Computed values

When C_Al–v_O in alpha-aluminum(III) oxide [R-3c] (charge 0, spin 1/2, about C1 symmetry, nucleus: Al with 5 O at 1.85 to 2.00 Å and 1 C at 2.23 Å, 2.23 Å from the atom with the most spin) is calculated with HSE (remark: this charge is never the stable one; the isotropic part lacks core polarization), the principal ²⁷Al hyperfine value (smallest in size) is 68.3 MHz, the principal ²⁷Al hyperfine value (middle in size) is 68.7 MHz and the principal ²⁷Al hyperfine value (largest in size) is 90.6 MHz.
When interstitial H next to interstitial N in wurtzite AlN [P63mc] (charge -1, spin 1/2, about Cs symmetry, nucleus: Al with 5 N at 1.93 to 2.00 Å, 1.93 Å from the atom with the most spin) is calculated with HSE (remark: this charge is never the stable one; the isotropic part lacks core polarization), the principal ²⁷Al hyperfine value (smallest in size) is 5.72 MHz, the principal ²⁷Al hyperfine value (middle in size) is -10.3 MHz and the principal ²⁷Al hyperfine value (largest in size) is -11.1 MHz.